| Compound | Symmetry | Functional | Remark | Result |
|---|---|---|---|---|
| HfPd8 | I4/mmm | r²SCAN | - | real permittivity ε′ at 633 nm -2.6; imaginary dielectric function ε2(633 nm) 18 |
| La2YPd4Sn3 | P-4m2 | r²SCAN | - | Im ε_inter at ħω = 0.5 eV 50; Im ε_inter at ħω = 0.75 eV 47; Im ε_inter at ħω = 1 eV 28; Im ε_inter at ħω = 1.25 eV 22; Im ε_inter at ħω = 1.5 eV 22; Im ε_inter at ħω = 2 eV 12 |
| Y2Pd3Al | P63/mmc | r²SCAN | - | Pd–Al nearest-neighbor distance 2.63 Å; Y–Pd nearest-neighbor distance 3.01 Å |
| V4WPt5 | P4/mmm | r²SCAN | - | net spin moment 0.00 μB per atom |
| Nb3PN | Cmcm | r²SCAN | - | N_4d(EF) of Nb in states/(eV·Nb atom) 0.58; N_3p(EF) of P in states/(eV·P atom) 0.13; N_2p(EF) of N in states/(eV·N atom) 0.082 |
| Sc2ZrPtO | P4/mmm | r²SCAN | - | 3d orbital population per Sc atom (occupied states) 1.8; centre of gravity of the occupied Sc 3d states with respect to the Fermi energy -2.12 eV; 4d orbital population per Zr atom (occupied states) 3.0; centre of gravity of the occupied Zr 4d states with respect to the Fermi energy -2.13 eV; 5d orbital population per Pt atom (occupied states) 8.9; centre of gravity of the occupied Pt 5d states with respect to the Fermi energy -3.30 eV |
| Mg2CuZn3 | R-3m | r²SCAN | - | Im ε_inter at ħω = 3 eV 11; Im ε_inter at ħω = 5 eV 2.9 |
| WMo2Cl12 | P-31m | r2SCAN + SOC | - | Mo orbital magnetic moment (spin quantization axis along c) -0.053 μ_B; orbital magnetic moment of molybdenum with spins along [1 −1 0] -0.050 μ_B |
| Ta2RhIrGe2 | Pm | r²SCAN | - | electron density-of-states effective mass 0.66 m₀; Nc at 300 K 1.3e+19 cm^-3; energy separation between the two lowest conduction bands 0.00 eV; effective mass (holes) 0.84 m₀; m*_DOS,h 1.8 m₀; effective DOS Nv (T = 300 K) 5.9e+19 cm^-3 |
| Sc4NiPd2Ag | R-3m | r²SCAN | metallic, and in good metals electrons carry most of the heat | ratio of bulk modulus to shear modulus 3.03; longitudinal sound velocity 4.94 km/s; shear wave velocity 2.36 km/s; mean sound speed 2.66 km/s; ΘD 303 K; κph,min 0.79 W/(m·K) |
| C14H20O4 | P-1 | r2SCAN+rVV10 | - | elastic stiffness C45 0.3 GPa; elastic stiffness C46 0.7 GPa; elastic stiffness C56 -0.6 GPa |
| La2Mg4IrCu | Amm2 | r²SCAN | - | N_5d(EF) of La in states/(eV·La atom) 0.91; N_4f(EF) of La in states/(eV·La atom) 0.098; N_5d(EF) of Ir in states/(eV·Ir atom) 0.30; N_3d(EF) of Cu in states/(eV·Cu atom) 0.047 |
| TlSrFe2Cl8 | C2/m | r2SCAN+U+rVV10 | - | main component Vzz of the EFG tensor at Fe 12.0 ×10²¹ V/m²; ηQ(Fe) 0.27 |
| RbKVSe2S | C2/m | r2SCAN+rVV10 | - | V–S nearest-neighbor distance 2.23 Å; V–Se nearest-neighbor distance 2.27 Å; K–Se nearest-neighbor distance 3.24 Å; Rb–Se nearest-neighbor distance 3.46 Å |
| PbCo2(HPO3)3 | Cm | r2SCAN+U | - | Weiss temperature θW -16 K |
| CaZnTi2O6 | C2/c | r²SCAN | - | elastic stiffness C44 40.4 GPa; elastic stiffness C55 45.9 GPa; elastic stiffness C66 30.3 GPa; elastic stiffness C15 -21.5 GPa; elastic stiffness C25 2.8 GPa; elastic stiffness C35 8.8 GPa |
| NiPt3Zn2 | P4/mmm | r²SCAN | - | main component Vzz of the EFG tensor at Ni -6.95 ×10²¹ V/m²; ηQ(Ni) 0.00; absolute value of the nuclear quadrupole coupling constant of nickel 27.2 MHz; highest zero-field quadrupole resonance frequency of the Ni nuclei 13.6 MHz; main component Vzz of the EFG tensor at Zn 0.08 ×10²¹ V/m²; ηQ(Zn) 0.00 |
| EuHf(BO3)2 | R-3 | r²SCAN | - | absolute value of the nuclear quadrupole coupling constant of hafnium 328 MHz; highest zero-field quadrupole resonance frequency of the Hf nuclei 70.3 MHz; main component Vzz of the EFG tensor at B 2.71 ×10²¹ V/m²; ηQ(B) 0.00; absolute value of the nuclear quadrupole coupling constant of boron 2.66 MHz; highest zero-field quadrupole resonance frequency of the B nuclei 1.33 MHz |
| BaRhBi3 | I4mm | r2SCAN+rVV10 | - | formation energy per atom -0.52 eV per atom |
| K2ThSnS4 | P2/m | r2SCAN+rVV10 | - | me* along b 0.66 m₀; electron effective mass along an axis tilted 2 degrees from [101] 0.72 m₀; electron effective mass along an axis tilted 4 degrees from [10−1] 5.7 m₀ |
| CaLaCu2 | P21/m | r²SCAN | - | main component Vzz of the EFG tensor at Ca -2.98 ×10²¹ V/m²; ηQ(Ca) 0.56; absolute value of the nuclear quadrupole coupling constant of calcium 2.94 MHz; highest zero-field quadrupole resonance frequency of the Ca nuclei 0.609 MHz; main component Vzz of the EFG tensor at La 5.74 ×10²¹ V/m²; ηQ(La) 0.18 |
| Ti3AuO | Pm-3m | r²SCAN | - | mean Bader atomic volume of titanium 10.7 Å^3; mean Bader atomic volume of gold 28.1 Å^3; mean Bader atomic volume of oxygen 9.6 Å^3 |
| BaMnSn2Se4 | Cmcm | r2SCAN+rVV10 | - | formation energy per atom -1.00 eV per atom |
| C4H6CdO6 | P-1 | r2SCAN+rVV10 | - | electron band mass 5.50 m₀ |
| ScHf3Zr3N8 | R-3m | r²SCAN | - | bulk modulus B 246 GPa |
| CmTeI | Pmmn | r2SCAN+rVV10 | - | formation energy per atom -1.53 eV per atom |
| PrRu2B2 | Fddd | r²SCAN | - | Im ε_inter at ħω = 3 eV 14; Im ε_inter at ħω = 5 eV 9.2 |
| SrYAgS3 | C2/m | r²SCAN | - | electron band mass 0.46 m₀ |
| Ca2Pd6B | P4/mmm | r²SCAN | - | Im ε_inter at ħω = 0.5 eV 21; Im ε_inter at ħω = 0.75 eV 20; Im ε_inter at ħω = 1 eV 26; Im ε_inter at ħω = 1.25 eV 40; Im ε_inter at ħω = 1.5 eV 29; Im ε_inter at ħω = 2 eV 20 |
| RbNa2VCl6 | R3 | HSE | - | magnitude of the largest V magnetic moment within atomic spheres 1.77 μ_B |
| Ba2NpVS6 | C2/m | r²SCAN | - | V–S nearest-neighbor distance 2.36 Å; Np–S nearest-neighbor distance 2.59 Å; Ba–S nearest-neighbor distance 3.17 Å |
| AuIn2S | R-3m | r²SCAN | - | Im ε_inter at ħω = 0.5 eV 42; Im ε_inter at ħω = 0.75 eV 32; Im ε_inter at ħω = 1 eV 30; Im ε_inter at ħω = 1.25 eV 29; Im ε_inter at ħω = 1.5 eV 29; Im ε_inter at ħω = 2 eV 18 |